We ran r2SCAN on a (101) thin film of RbIF (about 8 Å thick (on the ordered crystal's own axes)) and found that its VBM depth below vacuum is 4.4 eV.
When NbMo$_{5}$Ir$_{2}$ in P$\bar{4}$m2 is calculated with PBEsol, the DOS within ~0.4 eV of E$_{F}$ is 1.063 states/eV per atom.
We ran r2SCAN on sodium at the strontium position (site 2 of 3) in Sr$_{3}$Mn$_{2}$FeO$_{9}$ in P3m1 (1 in 9) (remark: doubtful) and found that its DOS within ~0.4 eV of E$_{F}$ is 0.191 states/eV per atom.
When ZrPd$_{2}$Cu(100) in Pmmn (9.1 Å film) is calculated with HSE06, the calculated VBM–CBM gap is 0.0 eV.